LDA gives CaTlSbBr5Cl (P1) (remark: doubtful: it includes the strain energy of another functional's geometry) an enthalpy of mixing ΔH_mix from the P312 end members CaTlSbCl6 and CaTlSbBr6 of -0.084 meV atom⁻¹. LDA predicts that Br2CaCl4SbTl (C2) (remark: doubtful: it includes the strain energy of another functional's geometry) has an enthalpy of mixing ΔH_mix from the P312 end members CaTlSbCl6 and CaTlSbBr6 of -0.740 meV atom⁻¹.